First-principles data

compound, case, method, unit-cell parameter a [angstrom], ⟨d_NN⟩ [angstrom]
Pt3Au2, "(0001) film, slab thickness ca. 12 Å, Miller indices {111} referred to the underlying cubic lattice", PBEsol, 2.796, 2.796